First-principles data

HSE06 ΔSCF on r²SCAN+rVV10 geometries predicts that an O atom (bonded to C, and to Hf of the surface; O-C 1.17 Å, O-surface Hf 2.41 Å; one of 2 alike) of intact adsorbed W(CO)6 on HfO2(-111) (monoclinic, clean surface) (adsorption density 0.76 nm⁻²) (remark: its lab check passed, but had no case like this) has a BE(O 1s) relative to E_vac of the surface prior to adsorption (single-line experimental calibration) of 538.26 eV and an O 1s chemical shift referenced to the substrate's own O 1s line of 2.77 eV.